Compound  Space group  System  Method  Remark  Specific surface energy [J/m²]
Mg3RhIn  Cmcm  (170) surface  DFT-r2SCAN  -  1.07
(001) BiMgSe$_{2}$I surface  C2/m  -  DFT-r2SCAN  -  0.15
(105) Ti$_{2}$Ta$_{3}$Mo$_{4}$ surface  I4/mmm  -  DFT-r2SCAN  -  2.65
(210) ScNi$_{27}$Si$_{26}$ surface  Pm$\bar{3}$m  spin-unpolarized  DFT-r2SCAN  perhaps lowered by a distortion  0.74
Y3ThP4  Cmmm  (010) surface  r2SCAN+rVV10  -  1.02
(10$\bar{1}$0) Lu$_{3}$Pt$_{4}$ surface  R$\bar{3}$  -  r2SCAN+rVV10  -  1.69
(20$\bar{2}$1) WOs$_{3}$ surface  P6$_{3}$/mmc  -  DFT-r2SCAN  -  3.54
(210) cubic boron arsenide surface  -  -  DFT-r2SCAN  may be polar  1.83
(201) Bi$_{8}$MnAl$_{7}$(BO$_{3}$)$_{16}$ surface  C2  -  DFT-r2SCAN  -  0.92
Ag3SbS4  Pmn21  (110) surface  DFT-r2SCAN  perhaps lowered by a distortion  0.16
Cs3AuSn4  Pmmn  (110) surface  DFT-r2SCAN  -  0.18
(11$\bar{2}$2) La$_{5}$Sb$_{3}$ surface  P6$_{3}$/mcm  -  r2SCAN+rVV10  -  0.94
Ca3Cu2Al7  R-3m  (10-10) surface  DFT-r2SCAN  -  1.07
CeNiZn  P-62m  (11-21) surface  DFT-r2SCAN  -  1.14
(114) η-manganese(II) nitride surface  -  -  DFT-r2SCAN  -  1.66
(01$\bar{1}$2) W$_{7}$Mo surface  R$\bar{3}$m  -  DFT-r2SCAN  -  3.46
(001) Hf$_{3}$C$_{2}$ surface  Fddd  -  DFT-r2SCAN  -  2.77
(31$\bar{1}$) Ta$_{6}$NbW$_{3}$ surface  P2$_{1}$/m  -  DFT-r2SCAN  -  2.81
(11$\bar{2}$1) WC-type vanadium nitride surface  P$\bar{6}$m2  -  DFT-PBEsol  -  3.79
(100) silicon diselenide surface  P2$_{1}$/c  -  r2SCAN+rVV10  -  0.14
(10$\bar{1}$4) MnZrO$_{3}$ surface  R3c  -  r2SCAN+U  may be polar  1.57
(110) RbCuTe$_{2}$ surface  P4/nmm  -  r2SCAN+rVV10  -  0.40
Hf3ZrN2  Pm  (111) surface  DFT-r2SCAN  -  2.15
(001) Nb$_{5}$Ir$_{7}$ surface  Pmm2  -  DFT-r2SCAN  -  2.52
(110) Y$_{3}$BiO$_{7}$ surface  Cmcm  -  DFT-r2SCAN  may be polar  1.11
(120) Ti$_{3}$Mo$_{3}$B$_{4}$ surface  Amm2  -  DFT-r2SCAN  -  3.30
(10$\bar{1}$1) Rb$_{4}$MgF$_{6}$ surface  R$\bar{3}$c  -  r2SCAN+rVV10  -  0.51
(010) Ag$_{8}$In$_{7}$WTe$_{8}$Se$_{8}$ surface  C2  -  r2SCAN+rVV10  -  0.47
(20$\bar{2}$1) CaPt$_{5}$ surface  P6/mmm  -  DFT-r2SCAN  -  1.62
AgMg2InSe4  Pmn21  (110) surface  DFT-r2SCAN  -  0.37
(11$\bar{2}$0) SrRh$_{3}$Zn$_{2}$ surface  P6/mmm  -  r2SCAN+rVV10  -  1.77
(10$\bar{1}$0) 2H-CuCoO$_{2}$ surface  -  spin-unpolarized  r2SCAN+U+rVV10  -  1.67